First-principles data

| formula | system | method | result |
|---|---|---|---|
| gaseous Si(NH2)(OMe)3 | name: aminotrimethoxysilane | ωB97M-V without VV10//ωB97X-D3(BJ) | μ 1.12 D |
| gaseous YCp2Ph | - | PBE0-D3(BJ) | electric dipole moment 1.18 D; energy of the highest-lying occupied molecular orbital -6.38 eV; calculated HOMO-LUMO energy gap 5.11 eV; E_ZPE 673.4 kJ mol⁻¹; absolute entropy at 298 K (standard state) 538 J/(mol K); strongest IR band position (harmonic) 794 1/cm |
| neutral Na atom interacting with a neutral Kr atom in vacuum | lowest-energy state found, μ > 0 for Kr(δ+) polarity | scalar-relativistic r2SCAN | dipole moment function μ(R) at R = 0.2 Å -0.44 D; dipole moment function μ(R) at R = 0.25 Å -0.21 D; dipole moment function μ(R) at R = 0.3 Å 0.47 D; dipole moment function μ(R) at R = 0.35 Å 2.35 D; dipole moment function μ(R) at R = 0.4 Å 2.79 D; dipole moment function μ(R) at R = 0.45 Å 3.12 D |
| neutral H atom interacting with a neutral F atom in vacuum | lowest-energy state found, μ > 0 for F(δ+) polarity | scalar-relativistic r2SCAN | dipole moment function μ(R) at R = 0.6 Å -1.34 D; dipole moment function μ(R) at R = 0.7 Å -1.47 D; dipole moment function μ(R) at R = 0.8 Å -1.61 D |
| gaseous SnCl3I | name: trichloroiodotin | ωB97M-V without VV10//ωB97X-D3(BJ) | μ 1.42 D |
| gaseous [ZnPh2]2 | - | PBE0-D3(BJ) | electric dipole moment 0.53 D; energy of the highest-lying occupied molecular orbital -6.90 eV; calculated HOMO-LUMO energy gap 5.72 eV; E_ZPE 951.8 kJ mol⁻¹; absolute entropy at 298 K (standard state) 697 J/(mol K); strongest IR band position (harmonic) 719 1/cm |
| gaseous MoO(BCl2O)ClF2 | - | ωB97X-D3(BJ) | dipole moment μ 0.43 D |
| gaseous [B(NCO)3]2 | - | PBE0-D3(BJ) | electric dipole moment 0.11 D; energy of the highest-lying occupied molecular orbital -9.14 eV; calculated HOMO-LUMO energy gap 7.10 eV; E_ZPE 246.5 kJ mol⁻¹; absolute entropy at 298 K (standard state) 631 J/(mol K); strongest IR band position (harmonic) 2368 1/cm |
| neutral O atom interacting with a neutral Tc atom in vacuum | lowest-energy state found, μ > 0 for Tc(δ+) polarity | scalar-relativistic r2SCAN | dipole moment function μ(R) at R = 0.15 Å 0.78 D; dipole moment function μ(R) at R = 0.2 Å -1.78 D; dipole moment function μ(R) at R = 0.25 Å -1.68 D; dipole moment function μ(R) at R = 0.3 Å -1.62 D; dipole moment function μ(R) at R = 0.35 Å -1.60 D; dipole moment function μ(R) at R = 0.4 Å -1.65 D |
| gaseous PdI | - | PBE0-D3(BJ) | electric dipole moment 4.33 D; energy of the highest-lying occupied molecular orbital -6.69 eV; calculated HOMO-LUMO energy gap 2.45 eV; E_ZPE 1.3 kJ mol⁻¹; absolute entropy at 298 K (standard state) 269 J/(mol K); strongest IR band position (harmonic) 214 1/cm |
| gaseous [GaPh3]2 | - | PBE0-D3(BJ) | electric dipole moment 0.00 D; energy of the highest-lying occupied molecular orbital -7.04 eV; calculated HOMO-LUMO energy gap 5.00 eV; E_ZPE 1434.0 kJ mol⁻¹; absolute entropy at 298 K (standard state) 861 J/(mol K); strongest IR band position (harmonic) 725 1/cm |
| neutral Xe atom interacting with a neutral Lu atom in vacuum | lowest-energy state found, μ > 0 for Lu(δ+) polarity | scalar-relativistic r2SCAN | dipole moment function μ(R) at R = 1.5 Å 0.81 D; dipole moment function μ(R) at R = 1.6 Å 0.58 D; dipole moment function μ(R) at R = 1.8 Å -0.55 D; dipole moment function μ(R) at R = 2 Å -2.06 D; dipole moment function μ(R) at R = 2.2 Å -2.93 D; dipole moment function μ(R) at R = 2.4 Å -3.10 D |